{"formula": "Ba5Cr5O14", "sg": "P-3m1, no. 164", "case": "Mo-for-Cr substitution (site 3 of 3), 1 in 5", "xc": "PBEsol", "remark": "not the ground state; doubtful: the cell isn't fully relaxed", "substitution energy [eV]": 0.92}
{"formula": "Ba3SrAs", "sg": "R-3m, no. 166", "case": "La-for-Ba substitution, 1 in 21", "xc": "r²SCAN+SOC", "remark": "doubtful: it includes the strain energy of another functional's geometry", "substitution energy [eV]": 0.21}
{"formula": "Ni3GeS2Se2", "sg": "C2", "case": "Cu substituting for Ni (site 2 of 2), 1 in 12", "xc": "HSE06", "remark": "doubtful: it includes the strain energy of another functional's geometry", "substitution energy [eV]": -0.15}
{"formula": "Ti3SiO8", "sg": "Cm, no. 8", "case": "vanadium-for-Ti substitution (5-fold site), 1 in 9", "xc": "PBEsol", "substitution energy [eV]": 2.16}
{"formula": "Sc4As3Te", "sg": "Cmmm, no. 65", "case": "S-for-Te substitution, 1 in 4", "xc": "rev-vdW-DF2", "remark": "doubtful: it includes the strain energy of another functional's geometry", "substitution energy [eV]": -1.52}
{"formula": "MgCdHg6S8", "sg": "P-42m, no. 111", "case": "Se-for-S substitution (next to 1 Cd and 3 Hg), 1 in 16", "xc": "r2SCAN", "substitution energy [eV]": 0.03}
{"formula": "Ir2AuTe4", "sg": "Fd-3m, no. 227", "case": "I-for-Te substitution, 1 in 32", "xc": "PBEsol", "remark": "doubtful: two programs disagree under PBEsol", "substitution energy [eV]": 0.43}
{"formula": "Sc3C2", "sg": "P-3m1", "case": "N substituting for C, 1 in 14", "xc": "PET-OMat-S (machine-learned potential)", "substitution energy [eV]": -3.03}
{"formula": "C15 TaCo2", "case": "Ir-for-Co substitution, 1 in 16", "xc": "r2SCAN", "substitution energy [eV]": -0.68}
{"formula": "rock salt CdS", "sg": "Fm-3m, no. 225", "case": "Se-for-Cd substitution, 1 in 27", "xc": "BLYP", "remark": "doubtful: it includes the strain energy of another functional's geometry", "substitution energy [eV]": 2.00}
{"formula": "Ta2NbIn2S6", "sg": "C2, no. 5", "case": "Cl-for-S substitution, 1 in 18", "xc": "PET-OMAD-S (machine-learned potential)", "substitution energy [eV]": 0.14}
{"formula": "NbNiAl2", "sg": "P4/mmm, no. 123", "case": "Cd-for-Al substitution, 1 in 16", "xc": "SevenNet-0 (machine-learned potential)", "substitution energy [eV]": 1.35}